According to GGA-PBEsol, Ga3AlO6 in R3 (remark: doubtful: it includes the strain energy of another functional's geometry) has an enthalpy of formation of -2.20 eV/atom.
According to r2SCAN meta-GGA, FeCoPtNi in Pmmm (remark: doubtful: it includes the strain energy of another functional's geometry) has an enthalpy of formation of -0.22 eV/atom.
At the GGA-PBE level, ZnAl in Pm-3m shows an enthalpy of formation of 0.13 eV/atom.
According to GGA-PBE, an isolated sheet of BiSbSe3 has an enthalpy of formation of -0.32 eV/atom.
At the GGA-PBEsol level, CuNiO2 in P4/mmm (remark: doubtful) shows an enthalpy of formation of -0.50 eV/atom.
According to GGA-PBEsol, Al2GeGa5 in P3m1 has an enthalpy of formation of 0.18 eV/atom.
According to r2SCAN meta-GGA, LaYTi2S6 in Fm-3m (remark: doubtful: it includes the strain energy of another functional's geometry) has an enthalpy of formation of -1.67 eV/atom.
According to r2SCAN meta-GGA, Re3P2S3 in P-62m (remark: doubtful: it includes the strain energy of another functional's geometry) has an enthalpy of formation of 0.09 eV/atom.
At the GGA-PBEsol level, LaYAl2O6 in I-42m (remark: doubtful: it includes the strain energy of another functional's geometry) shows an enthalpy of formation of -3.45 eV/atom.
At the PET-MAD-S 1.6 (machine-learned potential) level, SnGeSi in P3m1 shows an enthalpy of formation of 0.10 eV/atom.
At the GGA-PBEsol level, La2Cl3Br3 in Pm shows an enthalpy of formation of -2.35 eV/atom.
According to GGA-PBE, Cs2PbSnI6 in P4/m (remark: doubtful: it includes the strain energy of another functional's geometry) has an enthalpy of formation of -1.14 eV/atom.
At the SevenNet-0 (machine-learned potential) level, CdZn2O3 in P3m1 shows an enthalpy of formation of -1.29 eV/atom.
According to MACE-MPA-0 (machine-learned potential), MnCo3PbGe3 in R3 has an enthalpy of formation of 0.05 eV/atom.
According to GGA-PBE, In3P2As in I-4m2 has an enthalpy of formation of -0.26 eV/atom.
According to r2SCAN meta-GGA, Mg3Se2Te in P3m1 has an enthalpy of formation of -1.31 eV/atom.